Calculations on an H atom (neighbours Zn at 1.66 Å (which has 3 O), Ga at 1.67 Å (3 O); nearest O at 2.80 and 2.83 Å) at an O vacancy holding one H (charge +1; as H on metal; the missing O was bonded to 1 Ga and 2 Zn; nearest metals Ga at 1.7 Å, Zn at 2.0 Å, Ga at 3.0 Å, Zn at 3.1 Å and Ga at 3.7 Å) in low-density non-crystalline InGaZnO₄ (mass density 5.53 g/cm³) with HSE06 on r2SCAN geometries (remark: such values missed their lab check, which had only other elements; a learned potential made the glass) yield a quadrupole coupling C_Q of ²H of 0.079 MHz and a field-gradient asymmetry η of 0.33.